| formula | system | theory | bond length from Hg to the ligand's ring N [Å] | shortest bond length from Hg to water [Å] | longest bond length from Hg to water [Å] |
|---|---|---|---|---|---|
| aqueous [Hg(C3H4N2)(H2O)5]²⁺ | distorted octahedral, singlet, ligand bound by 1 ring N, protonated at ring N; ligand, in any protonation state: pyrazole | B3LYP-D4/C-PCM with no outer waters | 2.153 | 2.289 | 2.725 |